First-principles data

| Crystal | Symmetry | System | Functional | Result |
|---|---|---|---|---|
| IrBaGeO6 | P312, No. 149 | - | TM | computed band gap E_g 0.0 eV |
| W2VSnSe8 | P3m1 | - | rMS-RPBEl | magnetization M 0.1 μB per atom |
| SiP2 (silicon diphosphide) | Pa-3, No. 205 | at the lattice parameters of GeP2 | r²SCAN | Poisson's ratio ν_H in the Hill approximation 0.120; polycrystalline P-wave velocity 7.234 km s⁻¹; transverse acoustic velocity v_T in polycrystalline form 4.754 km s⁻¹; Debye temperature (elastic) 595.8 K |
| Ga3N2As | R32 | - | rVV10 | c33 21.16 GPa; c44 1.20 GPa; Poisson's ratio ν_H in the Hill approximation 0.319 |
| C18H18Br2N2O2 | P-1, No. 2 | at p = 1 GPa | evGW@r2SCAN | computed band gap E_g 6.1 eV |
| CsAuSe2 (cesium gold selenide) | P4/mbm, No. 127 | at p = 0.5 GPa | AK13 | electron effective mass 0.86 m_0 |
| InGa2Al3P6 (indium gallium aluminum phosphide) | R3, No. 146 | - | r²SCAN | cell volume per atom 21 Å³ per atom |
| intermetallic YZrTiNi9 | R3m, No. 160 | - | vdW-DF2 | density of states within about 0.4 eV of the Fermi energy 1.086 states/eV per atom |